Calculated properties

formula; case; functional; remark; infrared intensity per cell for polarization perpendicular to the surface [km/mol]
(2×1)-reconstructed Si(100) surface with each dimer atom capped by a single H; "band of the rock of CH3 bonded to C (mixed with the C-C stretch of CH2 bonded to C and Si; wag of CH2 bonded to C and Si; the highest in wavenumber of 3 such; one mode per cell) at the reacting site after the step Si-H* + Si(nPr)Cl3 → Si-Si(nPr)Cl2* + HCl, supercell cross-section 1.2 nm²"; PBEsol; "not checked against measurements; the product may have lower forms"; 0.0